First-principles data

CoRbKF6 in F-43m, cubic
functional: TM
density of states within about 0.4 eV of the Fermi level: 0.467 states/eV per atom
spin polarisation near the Fermi level: -97.33 %
largest spin moment on one atom: 0.773 μB

Al4PtNiRu2 in Cmmm, orthorhombic
functional: r²SCAN-L
theoretical band gap: 0.00 eV

Sr6Pt2Pd in P-31m, (10-11) surface, 14.1 Å film
functional: DFT (r2SCAN)
surface energy: 0.55 J/m2

CuSbS3 in C2/m, monoclinic
functional: hybrid DFT (HSE06)
theoretical band gap: 1.43 eV

RbI2 in I4/mmm
functional: DFT-LDA
volume: 43.7 Å³/atom

antifluorite Li2S in Fm-3m, Cd substituting for Li, 1 in 32
functional: LAK
net spin moment of the cell: 1 μB
largest spin moment on one atom: 0.252 μB

La3BiO6 in R-3, S substituting for O (site 2 of 2), 1 in 24
functional: r²SCAN+D3(BJ)
theoretical widest gap near the Fermi level: 3.259 eV
theoretical gap between filled and empty levels: 3.259 eV

BaCaLa in P4/nmm, neutral Ca-on-La antisite, 24-atom cell
functional: MS1
density of states within about 0.4 eV of the Fermi level: 1.451 states/eV per atom

(100) Rh4Cr3 surface in I4/mmm, tetragonal, 5.3 Å film
functional: DFT (r2SCAN)
remark: doubtful: the cells may differ in a second way, such as a distortion that only some of them made, so their differences needn't come from the stated change
surface energy: 2.58 J/m2

CoTa3 in Pm-3n, cubic, Ni replacing Co, 1 in 8
functional: DFT (r2SCAN)
density of states within about 0.4 eV of the Fermi level: 0.714 states/eV per atom

SnSiTe3 in P-1, In substituting for Sn, 1 in 6
functional: vdW-DF-cx
remark: doubtful: it includes the strain energy of another functional's geometry
substitution energy: 0.12 eV

Ga3Al2P4Sb in Cm, (010) surface, 7.9 Å film
functional: DFT-LDA
ionization energy: 5.40 eV